Formula	Space group	Case	Theory	Remark	Result
the reaction TiF4* + SiCl3* → TiF3* + SiCl3F* on Si/Ti-terminated Ti5Si3(0001)	-	-	rev-vdW-DF2	the program warned about an electronic state; the barrier may be too low, as DFT didn't follow the whole path; a much lower path may exist	Ti-F bond length in the transition state (breaking bond) 2.47 Å; F···Si distance in the TS geometry (bond making) 2.00 Å; abs(ν_imag) at the TS, rigid slab 145 cm⁻¹; net Bader charge on the adsorbate in the activated complex -1.50 e; ZPE correction to the forward barrier -0.03 eV
ZrC	Fm-3m	Pd migration by the vacancy mechanism, on C's site, paired with a vacancy of C	r²SCAN	not checked against measurements; activation energies built on it missed their lab check	3D migration barrier 3.23 eV; energy of the highest solute–vacancy exchange transition state above the lowest-energy solute–vacancy pair 1.57 eV
a-In-Ga-Sn-O (In:Ga:Sn = 4:1:1) containing an H_i defect	-	E_F at the CBM, referenced to ½H2	r²SCAN	a learned potential made the glass; not checked against measurements	inter-sample standard deviation of the defect formation energy at its most stable site, charge +1 0.09 eV; standard deviation across samples of the formation energy at the most stable site in charge state -1 (hydride only for charge -1) 0.18 eV
bond cleavage in AlI3* yielding AlI2* and I* on the Al/Rh-terminated (110) facet of RhAl decorated with Rh adatoms at 15.8 nm⁻²	-	slab cell with a surface area of 1.01 nm²	RPBE//rev-vdW-DF2	the surface itself rearranges; a bond is so stretched that an adsorbate may be little more than its pieces; an adsorbed state may be short-lived; it may split as it lands; a ligand has nearly left the adsorbed molecule	activation energy from the adsorbed reactant 0.26 eV
a single Ta adatom on Al(111) under 1.5% of biaxial tension	-	-	transition-state theory on PBEsol with r²SCAN+rVV10's prefactor	not checked against measurements; the adatom is metastable, as it's lower once it enters or rearranges the surface; the prefactor is assumed, and may be tenfold off	site-exchange rate per path with a top-layer atom, 25 °C 2.4e+10 s⁻¹; site-exchange rate per path with a top-layer atom, 100 °C 5.9e+10 s⁻¹
monoclinic hafnium(IV) oxide	-	substitutional S impurity at the O site adjacent to H at an interstitial site, most stable configuration of each charge state	HSE	not checked against measurements	relaxation volume for q = +3, E_F at the VBM 9.8 Å^3; relaxation volume (charge state +3, electron reservoir at the CBM) 10.0 Å^3; biaxial strain coefficient of the formation energy ((001) plane, tensile strain positive) in charge state +3, Fermi energy at the valence-band maximum -196 meV/%; ∂E_form/∂ε for [100] uniaxial loading with free lateral relaxation, tensile strain positive, charge +3, Fermi energy at the VBM -1 meV/%
amorphous Hf0.5Zr0.5O2 film on amorphous SiO2	-	O atom (bonded to 1 H at 0.97 Å, 1 Si at 1.70 Å and 1 Hf at 2.21 Å; bonded to the added H; 0.9 Å into the amorphous SiO2 from the interface) at interstitial H (charge +1; 1.7 Å into the amorphous SiO2 from the interface) in a stack	PBEsol ΔSCF on HSE06 geometries	atoms' shifts narrowly missed their lab check; one small model of the interface; includes this model's interface dipole	O 1s core-electron binding energy shift (ΔCEBE), zeroed at the interior average of the amorphous Hf0.5Zr0.5O2 film without the defect 3.38 eV; initial-state (IS) core-level shift ΔE_IS of O 1s, with the mean binding energy inside the defect-free amorphous Hf0.5Zr0.5O2 taken as zero 1.85 eV; O 1s final-state shift, referenced to the mean peak position in the interior of the pristine amorphous Hf0.5Zr0.5O2 1.53 eV
a-InGaZnO (In:Ga:Zn = 5:1:3)	-	O atom (bonded to 3 In and 1 Zn; 3.21 Å from the defect) at interstitial H (charge +1; as a hydroxyl; nearest metals In at 2.5 Å, In at 2.6 Å, Zn at 2.6 Å, In at 2.7 Å and Zn at 2.7 Å)	r²SCAN	such values missed their lab check; a learned potential made the glass	¹⁷O quadrupole coupling constant (C_Q) 1.93 MHz; EFG tensor asymmetry 0.56
single tungsten adatom at a close-packed step of Rh(100)	-	-	transition-state theory on RPBE with PBEsol's prefactor	the same calculation in r2SCAN+rVV10 missed its lab check on barriers; the adatom is metastable, as it's lower once it enters or rearranges the surface	adatom jump rate per path on the terrace at 25 °C 3.9e-15 s⁻¹; adatom jump rate per path on the terrace at 100 °C 9.5e-10 s⁻¹; adatom jump rate per path on the terrace at 250 °C 0.0013 s⁻¹; adatom jump rate per path on the terrace at 400 °C 3.3 s⁻¹
N2H4* on dmpd-precovered Ru(10-15) (1.2 dmpd/nm²)	-	1.69 nm² cell, dmpd: 2,4-dimethylpentadienyl	optB88-vdW//rev-vdW-DF2	the same calculation in rev-vdW-DF2 missed its lab check on clean surfaces; the clean surface's cell may differ in width	weakening of adsorption relative to the clean surface (positive if weaker) 0.30 eV
dimer-reconstructed Ge(100)-(2×1) surface with each dimer atom capped by one Br	-	etch step (*Ge)2(*GeBr)GeBr + F(g) → (*Ge)2GeBrF + *GeBr• (F• breaking the Ge-Ge dimer bond), 1.28 nm² slab cell	HSE06-D3(BJ)//r²SCAN+rVV10	this method missed its lab check on barriers; a barrierless path may exist; any barrier to the etchant's arrival is left out; its electronic state is in doubt; semilocal DFT tends to lower or remove radicals' barriers; the saddle covers only a later part of the step	ΔE‡ relative to the initial state 0.11 eV; transition-state energy relative to the separated reactants -2.30 eV
α-cristobalite SiO2(101) with 4.9 Si-CH3 per nm²	-	etch step (*O)3Si(CH3) + HCl(g) → (*O)2SiCl(CH3) + *OH (HCl breaking the Si-O back bond), A_cell = 1.63 nm²	r²SCAN+rVV10	not checked against measurements	E_ads of the reactant (negative if bound) -0.33 eV; relative energy of the product (separated reactants = 0) 0.63 eV; reaction energy E_rxn of product formation at the best site located, referenced to infinitely separated reactants 0.06 eV